the reaction Rh(acac)(cod)(g) + 3/2 CH3CH(CH3)OH(g) → Rh(s) + 3/2 CH3C(CH3)O(g) + CH2CO(g) + 5 C2H4(g) + CO(g) (acac: acetylacetonate, cod: 1,5-cyclooctadiene) was studied in ωB97M-V with measured sublimation enthalpies (remark: this method missed its lab check), where its reaction enthalpy ΔH at T = 298 K equals 4.48 eV.